Simulation summary

compound, symmetry, case, theory, remark, result
Hf2FeCo6, C2/m, -, PBEsol+SOC, -, net moment 0.86 μB/atom
LiZn2AlSe4, I-4, -, sX-LDA, -, mean electron mass 0.19 m_e
Cd2Pb3Sn3S8, Pmm2, uniaxial strain ε = +0.5% along [100], r²SCAN, -, computed band gap 0.00 eV
Sr2SiCN4, C2/m, -2.4% biaxial strain in the (001) plane, GGA-PBEsol, -, mean electron mass 0.57 m_e
NiGaSe2, P-4m2, -, GGA-PBEsol, -, volume 20.6 Å³/atom
SnSeO, P31, +1% biaxial strain in the (0001) plane, r²SCAN, -, lattice constant a 6.231 Å; lattice constant c 6.874 Å; density 4.605 g/cm³; mean distance to the nearest neighbour 2.147 Å; shortest distance from Sn to its first shell of neighbours 1.960 Å; longest distance from Sn to its first shell of neighbours 1.977 Å
MgZr3Ir2NiIn2, Amm2, -, HSE12s, -, volume 18.1 Å³/atom
Mn4CoIr3, I4/mmm, -, LDA, -, net moment 1.93 μB/atom
Ba2Ir2Al7Ga, P2/m, -, r²SCAN, -, energy of formation -0.57 eV/atom
CdZn4O5, Immm, uniaxial strain ε = +3% along [010], GGA-PBEsol, -, "energy relative to the unstrained cell 3.497 meV/atom; uniaxial stress, positive in tension 3.553 GPa"
CrNi2Al, Fm-3m, -, HSE, -, net moment 1.26 μB/atom
Bi4SSe3Te2, R3m, -, PET-OMAD-S+D3(BJ) (machine-learned potential), -, volume 27.7 Å³/atom
Pb2SnZnSe4, Pm, -, PET-OMat-S (machine-learned potential), without LO-TO splitting, top optical phonon 197 cm-1
Sc2CF2, R-3m, -, SevenNet-0+D3(BJ) (machine-learned potential), -, shear modulus (Hill average) 50.89 GPa; Young's modulus (Hill average) 130.8 GPa; elastic constant C11 211.9 GPa; elastic constant C12 88.80 GPa; elastic constant C13 58.22 GPa; elastic constant C33 125.0 GPa
Ta2VSnSe8, P3m1, "-3% uniaxial deformation along [11-20], cell otherwise fixed", rev-vdW-DF2, -, "density of states within about 0.4 eV of the Fermi level 0.525 states/eV per atom; spin polarisation near the Fermi level 21.67 %; largest spin moment on one atom 1.147 μB; energy relative to the unstrained cell 8.115 meV/atom; uniaxial stress, positive in tension -3.674 GPa"
Zr6RuSi2, P-62m, -, GGA-PBEsol, without LO-TO splitting, top optical phonon 313 cm-1